{"formula": "Pt₂NiSi₂", "sg": "P3m1, trigonal", "xc": "GGA-PBEsol", "volume [Å^3/atom]": 15}
{"formula": "Ge7Si6C", "sg": "R3m", "case": "at 8 GPa", "xc": "r²SCAN", "volume [Å^3/atom]": 18}
{"formula": "AlAsSiS", "sg": "P3m1, trigonal", "case": "(0001) in-plane biaxial strain of +1%", "xc": "PBEsol+D3(BJ)", "volume [Å^3/atom]": 21}
{"formula": "HfTi3O8", "sg": "Immm", "case": "+0.8% uniaxial strain along [100]", "xc": "r2SCAN+D3(BJ)-ATM", "volume [Å^3/atom]": 11}
{"formula": "Y4Pt3Ga", "sg": "Pmm2", "case": "+2% biaxial strain in the (001) plane", "xc": "HISS+SOC", "volume [Å^3/atom]": 23}
{"formula": "TiAuAl", "sg": "P63/mmc", "case": "-1.5% biaxial strain in the (10-10) plane", "xc": "r2SCAN+SOC", "volume [Å^3/atom]": 16}
{"formula": "CsNa₂P", "sg": "R3m, rhombohedral", "xc": "SevenNet-0 (machine-learned potential)", "volume [Å^3/atom]": 36}
{"formula": "NbS3-I", "sg": "P-1", "xc": "rev-vdW-DF2", "volume [Å^3/atom]": 19}
{"formula": "ZrIr₂SiGe", "sg": "I4mm, tetragonal", "case": "under uniaxial strain of -4.5% in the [001] direction", "xc": "SOGGA11", "volume [Å^3/atom]": 16}
{"formula": "Sr₂Ca₂Bi₂Se", "sg": "I4/mmm, tetragonal", "xc": "r²SCAN", "volume [Å^3/atom]": 36}
{"formula": "La₂NiCu", "sg": "P2₁/m, monoclinic", "xc": "SevenNet-0 (machine-learned potential)", "remark": "doubtful: it relaxed to a cell whose proportions differ from the given one's by over 8%", "volume [Å^3/atom]": 24}
{"formula": "Sc₃Ga₂Al₃P₈", "sg": "Cmm2, orthorhombic", "xc": "r²SCAN", "volume [Å^3/atom]": 22}